Computed values

Q: What does rev-vdW-DF2 give for the band of the symmetric Ru-C stretch of CH2 bonded to C and three Ru (mixed with the skeletal bend at Ru bonded to C and 9 Ru; 2 modes per cell) at the reacting site after the step ZnEt* → Zn* + Et* (earlier: ZnEt2 dissociates at its bond to Et) on clean (0001) surface of ruthenium (slab model with a cell area of 1.0 nm²) (remark: not checked against measurements; the product may have lower forms)?
A: The surface-normal component of the infrared intensity per cell is 0.4 km/mol.

Task: estimate the r²SCAN+rVV10 result for the band of the O-H stretch of weakly hydrogen-bonded OH bonded to Si (the higher in wavenumber of 2 such; 4 modes per cell) on α-cristobalite SiO₂(101) surface with 4.9 single silanol groups per nm² (slab model with a cell area of 1.6 nm²) (remark: not checked against measurements).
Answer: surface-normal component of the infrared intensity per cell 14 km/mol

Q: What does DFT (PBEsol) give for the band of the scissor of NH2 bonded to Hf (2 modes per cell) at the reacting site after the step N-Hf(NH2)(NEtMe)2* + NH3 → N-Hf(NH2)2(NEtMe)* + HNEtMe (earlier: Hf(NEtMe)4 binds at N-H and loses NEtMe as HNEtMe, then NH3 replaces the grafted group's NEtMe with NH2, releasing HNEtMe) on (0001) surface of β-Si₃N₄ bearing 6.0 NH₂ and 6.0 NH per square nanometer (slab model with a cell area of 1.5 nm²) (remark: not checked against measurements; the product may have lower forms; rough, from few k-points)?
A: The per-cell infrared absorption intensity summed over x and y in the surface plane is 45 km/mol.

Task: estimate the rev-vdW-DF2 result for the band of the bend of OH bonded to Ga (mixed with the bend of OH bonded to Ga and In; bend of OH bonded to two Zn; one mode per cell) at the reacting site after the step O-AlCl2* + H2O → O-AlCl(OH)* + HCl (earlier: AlCl3 monomer binds at O-H and loses Cl as HCl) on a-InGaZnO₄ surface at a coverage of 6.9 OH/nm² (slab model with a cell area of 1.2 nm²) (remark: not checked against measurements; one small patch, and a learned potential made the glass; the product may have lower forms).
Answer: surface-normal component of the infrared intensity per cell 7.3 km/mol

Q: What does r²SCAN+rVV10 give for the band of the rock of CH3 bonded to N (the 2nd highest in wavenumber of 3 such; one mode per cell) at the reacting site before the step NMe2* + H* → HNMe2 (earlier: HNMe2 dissociates at a bond to H) on clean (111) surface of rhodium (slab model with a cell area of 1.0 nm²) (remark: not checked against measurements)?
A: The surface-normal component of the infrared intensity per cell is 0.0 km/mol.

Task: estimate the DFT (PBEsol) result for the band of the Hf-O stretch of O bonded to Hf and three La (mixed with the La-O stretch of O bonded to Hf and three La; Hf-O stretch of O bonded to Hf and two La; one mode per cell) at the reacting site after the step HfCl4 → HfCl3* + Cl* on clean h-La₂O₃(0001) surface (slab model with a cell area of 1.2 nm²) (remark: not checked against measurements; other bonds also changed, which the equation doesn't show; the product may have lower forms; rough, from few k-points).
Answer: per-cell infrared absorption intensity summed over x and y in the surface plane 690 km/mol

Task: estimate the r²SCAN+rVV10 result for the band of the B-F stretch of F bonded to B (one mode per cell) at the reacting site before the step F* + BF2* → BF3 (earlier: BF3 dissociates at its bond to F) on clean (110) surface of molybdenum (slab model with a cell area of 1.1 nm²) (remark: not checked against measurements).
Answer: surface-normal component of the infrared intensity per cell 85 km/mol

Q: What does HSE06-D3(BJ) give for the band of the rock of NH2 bonded to Al and Hf (one mode per cell) at the reacting site after the step N-H* + HfCl4 → N-HfCl3* + HCl on AlN(10-10), with one NH2 on each top Al and one H on each top N (0.9 nm² cell) (remark: not checked against measurements; this method's intensities are noisy here, and weak ones by twofold or more; the product may have lower forms; less sure, as it couples to atoms that were held)?
A: The surface-normal component of the infrared intensity per cell is 0.3 km/mol.

Task: estimate the r²SCAN+rVV10 result for the band of the antisymmetric C-H stretch of CH3 bonded to Si (2 modes per cell) at the reacting site after the step SiH3CH3(g) → SiH3* + CH3* (at two bonded surface atoms (bare Si and bare Si)) on Si(110) with adsorbed H covering the rest of the surface (slab model with a cell area of 1.3 nm²) (remark: not checked against measurements; the product may have lower forms).
Answer: surface-normal component of the infrared intensity per cell 0.1 km/mol

Task: estimate the r²SCAN+rVV10 result for the band of the skeletal bend at C bonded to Mo and O (mixed with the skeletal bend at Mo bonded to five C and O; the 3rd highest in wavenumber of 4 such; one mode per cell) at the reacting site after the step Mo(CO)6 → Mo(CO)5* + CO on hydroxylated m-HfO₂(-111) with 2.3 terminal and 2.3 bridging OH groups per nm² (slab model with a cell area of 1.3 nm²) (remark: not checked against measurements; the product may have lower forms).
Answer: surface-normal component of the infrared intensity per cell 0.1 km/mol

Task: estimate the DFT (PBEsol) result for the band of the bend of SH bonded to Si and Zn (the lower in wavenumber of 2 such; one mode per cell) at the reacting site after the step S-H* + SiMe3(NMe2) → S-SiMe3* + HNMe2 on zinc-blende ZnS(110) with 1 ML of H₂S (one per surface Zn), one-third dissociated into SH and H (slab model with a cell area of 1.2 nm²) (remark: not checked against measurements; the product may have lower forms; rough, from few k-points).
Answer: per-cell infrared absorption intensity summed over x and y in the surface plane 52 km/mol

Q: What does DFT (PBEsol) give for the band of the Mo-F stretch of F bonded to Mo (mixed with the Al-O stretch of OH bonded to two Al; one mode per cell) at the reacting site before the step O-H* + (O)2MoF4* → (O)3MoF3* + HF (earlier: MoF6 binds at O-H and loses F as HF, then the grafted group loses F as HF to another O-H) on (0001)-oriented α-Al₂O₃ with a hydroxylated surface (15.3 bridging OH sites/nm²) (slab model with a cell area of 1.4 nm²) (remark: not checked against measurements; less sure, as it couples to atoms that were held; rough, from few k-points)?
A: The per-cell infrared absorption intensity summed over x and y in the surface plane is 340 km/mol.

Q: What does r²SCAN+rVV10 give for the band of the rock of CH2 bonded to two C (mixed with the twist of CH2 bonded to C and Ir; bend of CH bonded to two C and Ru; the higher in wavenumber of 2 such; one mode per cell) at the reacting site after the step Ru(EtCp)2 → C14H17Ru* + H* (Ru(EtCp)2 dissociates at a C-H bond of an ethyl's CH3) on Ir(111) covered by a quarter monolayer of fcc-hollow O in a (2×2) structure (slab model with a cell area of 1.0 nm²) (remark: not checked against measurements; the product may have lower forms)?
A: The surface-normal component of the infrared intensity per cell is 0.6 km/mol.

Q: What does DFT (PBEsol) give for the band of the Ge-H stretch of GeH bonded to three Si (one mode per cell) at the reacting site after the step O-H* + SiMe3(NMe2) → O-SiMe3* + HNMe2 on Si0.5Ge0.5(100), with OH on each dimer's Si and H on its Ge, on alternate sides of the row (1.2 nm² cell) (remark: not checked against measurements; one random arrangement of the alloy; the product may have lower forms; rough, from few k-points)?
A: The per-cell infrared absorption intensity summed over x and y in the surface plane is 37 km/mol.

Q: What does r²SCAN+rVV10 give for the band of the Si-H stretch of SiH2 bonded to C and Si (2 modes per cell) at the reacting site after the step SiH3CH3(g) → SiH2CH3* + H* (at the two atoms of one dimer (bare Si and bare Si)) on clean Si₀.₂₅Ge₀.₇₅(001)-2×1 (slab model with a cell area of 2.5 nm²) (remark: not checked against measurements; the product may have lower forms)?
A: The surface-normal component of the infrared intensity per cell is 24 km/mol.

Task: estimate the rev-vdW-DF2 result for the band of the C-C stretch of CH3 bonded to C (mixed with the rock of CH3 bonded to C; one mode per cell) at the reacting site after the step Ge-H* + Hf(NEtMe)4 → Ge-NEtMe* + HfH(NEtMe)3 on Ge(100)-(2×1), with one H on each dimer atom (1.3 nm² cell) (remark: not checked against measurements; the product may have lower forms).
Answer: surface-normal component of the infrared intensity per cell 0.3 km/mol

Q: What does DFT (PBEsol) give for the band of the bend of OH bonded to two Zr (the lower in wavenumber of 2 such; one mode per cell) at the reacting site before the step O-HfCl3* + H2O → O-HfCl2(OH)* + HCl (earlier: HfCl4 binds at O-H and loses Cl as HCl) on hydroxylated (-111) surface of monoclinic ZrO₂ with 4.5 bridging OH groups per nm² (slab model with a cell area of 1.3 nm²) (remark: not checked against measurements)?
A: The surface-normal component of the infrared intensity per cell is 0.1 km/mol.